Calculations on PbHgSSe [P2/m] with PET-OMAD-S (machine-learned potential) yield a bulk modulus of 60 GPa.
With DFT-PBEsol, we obtain for cubic PbNbF₆ [Fm-3m, no. 225] a bulk modulus of 52 GPa.
Calculations on FeNi5 [P4/mmm] with PET-OMat-S (machine-learned potential) yield a bulk modulus of 184 GPa.
Calculations on tetragonal ZrPt₅Cu₂ [I4/mmm, no. 139] with EAM (force field) yield a bulk modulus of 180 GPa.
Calculations on hexagonal Ta₃RhFe₂Al₃ [P-62m, no. 189] (in the unit cell of Hf₃RhFe₂Al₃) with DFT-PBEsol yield a bulk modulus of 148 GPa.
With DFT-r2SCAN, we obtain for orthorhombic VRu [Imma, no. 74] a bulk modulus of 265 GPa.
With PET-OMat-S (machine-learned potential), we obtain for ScSbS [P4/nmm] a bulk modulus of 72 GPa.
With SevenNet-l3i5 (machine-learned potential), we obtain for VCr2InB4 [Pmmm] a bulk modulus of 166 GPa.
Calculations on monoclinic Zr₂Ta₂C₃ [C2/m, no. 12] with PET-OMat-S (machine-learned potential) yield a bulk modulus of 194 GPa.
With PET-OMat-S (machine-learned potential), we obtain for hexagonal Hf₄MgC₂As [P-6m2, no. 187] a bulk modulus of 120 GPa.
With MACE-MPA-0 (machine-learned potential), we obtain for trigonal RuCoPbO₆ [P-31c, no. 163] a bulk modulus of 83 GPa.
With MACE-MPA-0 (machine-learned potential), we obtain for trigonal MgSb₂O₆ [P-31m, no. 162] a bulk modulus of 110 GPa.
Calculations on hexagonal Sc₄GaC₂Pb [P-6m2, no. 187] with DFT-r2SCAN yield a bulk modulus of 95 GPa.
Calculations on BaPdBN [P4/nmm] with PET-OMat-S (machine-learned potential) yield a bulk modulus of 93 GPa.
With MACE-MPA-0 (machine-learned potential), we obtain for monoclinic Sr₂TiIrO₆ [C2/m, no. 12] (in the unit cell of Sr₂HfIrO₆) a bulk modulus of 131 GPa.
With DFT-PBEsol, we obtain for rhombohedral BaSrIn₂ [R3m, no. 160] a bulk modulus of 19 GPa.
With DFT-PBEsol, we obtain for PtAgSn6 [R-3] a bulk modulus of 65 GPa.
With EAM (force field), we obtain for Fe3CoNi4 [P4/mmm] a bulk modulus of 149 GPa.
With SevenNet-0 (machine-learned potential), we obtain for trigonal CaBiPO₆ [P312, no. 149] a bulk modulus of 107 GPa.
Calculations on rhombohedral Mg₂HgZnTe₄ [R3m, no. 160] with DFT-PBEsol yield a bulk modulus of 40 GPa.
With HSE06+D3, we obtain for CSe2 [Cmce] (at 0.5 GPa) a bulk modulus of 7 GPa.
Calculations on tetragonal IrCo₃Al₄ [P4/mmm, no. 123] with PET-OMat-S (machine-learned potential) yield a bulk modulus of 186 GPa.
With DFT-r2SCAN, we obtain for InGa2Al3P6 [R3] (on the lattice of InGa2Al3As6) a bulk modulus of 51 GPa.
Calculations on tetragonal TiZnIn₂ [P4/mmm, no. 123] with WC yield a bulk modulus of 98 GPa.
With MACE-MPA-0 (machine-learned potential), we obtain for tetragonal La₂RhIn₄Si₂ [I4/mmm, no. 139] a bulk modulus of 67 GPa.
With PET-OMat-S (machine-learned potential), we obtain for monoclinic LaIn₂BiTe₄ [P2/m, no. 10] a bulk modulus of 25 GPa.
Calculations on rhombohedral Sc₂BiS [R-3m, no. 166] with DFT-PBEsol yield a bulk modulus of 84 GPa.
Calculations on orthorhombic C₃H₅I₅NNb [Pna2₁, no. 33] with PET-MAD-S 1.6+D3(BJ) (machine-learned potential) yield a bulk modulus of 9 GPa.
With DFT-r2SCAN, we obtain for Cu9Zn2Ge [P4/mmm] a bulk modulus of 148 GPa.
With BEEF-vdW, we obtain for trigonal BiSb₅Te₉ [P3m1, no. 156] a bulk modulus of 22 GPa.
With PET-OMat-S (machine-learned potential), we obtain for rhombohedral Mn₂ZnC [R-3m, no. 166] a bulk modulus of 151 GPa.
Calculations on tetragonal CuCd₂GaS₄ [I-42m, no. 121] with PET-MAD-S 1.6+D3(BJ) (machine-learned potential) yield a bulk modulus of 71 GPa.